DFT results

- SrTiO3 in the perovskite structure with 1 vacant Ti site and 2 vacant O sites for every 4 formula units, lowest arrangement found, stress-free, space group P1, pseudocubic axes a ≤ b ≤ c: PBEsol on r2SCAN+rVV10 geometries (remark: this method missed its lab check) optical permittivity along a 4.45, optical permittivity along b 4.59, optical permittivity along c 4.55